Within MACE-MPA-0 (machine-learned potential), Ti2SiMoC4 (P3m1) is found to have a cell volume per atom of 12.4 Å^3/atom.

Within SevenNet-0 (machine-learned potential), ZrWO4 (I41/amd) is found to have a cell volume per atom of 11.2 Å^3/atom.

Within TM, CoPtPdNi5 (P4/mmm) is found to have an electronic density of states near the Fermi level (within about 0.2 eV) of 1.104 states/eV per atom, a spin polarization around the Fermi energy of -67.05 % and a highest spin moment of any atom of 1.964 μ_B.

Ga2Al4P3As3 (P3m1) was studied in DFT-PBEsol, where its VRH shear modulus G equals 42.63 GPa, its aggregate Young's modulus Y (VRH) equals 108.2 GPa, its c11 equals 140.3 GPa, its c12 equals 52.37 GPa and its c13 equals 37.81 GPa.

HI3 (P21/m) (at 4.5 GPa) was studied in r²SCAN+D3(BJ), where its cell volume per atom equals 28.6 Å^3/atom.

Within OFR2, RhCoNi2Al4 (Amm2) is found to have a magnetization M of 0.10 μB per atom.

Cd2HgZnS4 (Pm) (-1.5% biaxial strain in the (001) plane) was studied in HSE06@PBE, where its computed E_g equals 1.72 eV.

Within DFT-r2SCAN, Sr2PdGa3 (Fmmm) is found to have a D_calc of 5.379 g/cm^3, an avg. NN distance r_NN of 2.775 Å, a cell length a of 8.844 Å, a cell length b of 9.210 Å, a unit-cell parameter c of 14.88 Å and a minimum Pd–neighbor distance d_min of 2.509 Å.